Computed values

formula	system	functional	remark	quadrupole coupling C_Q of ¹⁷O [MHz]
a-InGaZnO<sub>4</sub> (cooling rate 3 K/ps)	O atom (bonded to 1 In, 1 Ga and 2 Zn; 2.88 Å from the defect) at an O vacancy holding one H (charge +1; as H on metal; the missing O was bonded to 1 Ga and 2 Zn; nearest metals Ga at 1.5 Å, Zn at 2.0 Å, Zn at 2.6 Å, Ga at 2.9 Å and Ga at 2.9 Å)	HSE06 on r2SCAN geometries	such values missed their lab check; a learned potential made the glass; includes a lasting rearrangement of the glass	-1.59